An O atom (bonded to 1 In, 1 Ga and 2 Zn; 3.38 Å from the defect) at an O vacancy holding one H (charge -1; as H on metal; the missing O was bonded to 1 In, 1 Ga and 1 Zn; nearest metals In at 1.9 Å, Ga at 2.1 Å, Zn at 2.1 Å, Ga at 2.8 Å and Ga at 3.2 Å) in glassy InGaZnO4 was studied in DFT (r2SCAN) (remark: not checked against measurements; a learned potential made the glass; it may ionize in a larger cell; metals trap two of the electrons, and in HSE06 such forms are almost never as stable as charge +1; without the cell's charged background, about 0.2 eV higher per unit of positive charge; with the core hole its sign may differ), where its initial-state O 1s core-level shift (CLS) from the mean O binding energy in the defect-free film equals -0.05 eV and its initial-state oxygen 1s core-electron binding energy minus that of the same atom without the defect equals 0.00 eV.